Simulation summary

compound  symmetry  system  method  remark  result
NiAs-type PtSb  P63/mmc  +2% biaxial strain in the (11-20) plane  DFT-PBE  -  near-Fermi-level density of states (DOS, window half-width ≈ 0.2 eV) 0.508 states/eV per atom; strain energy 7.929 meV atom⁻¹; average of the two in-plane principal stresses (tension taken as positive) 2.726 GPa
AuSn2Sb2  Aea2  -  DFT-PBE  doubtful  near-Fermi-level density of states (DOS, window half-width ≈ 0.2 eV) 0.472 states/eV per atom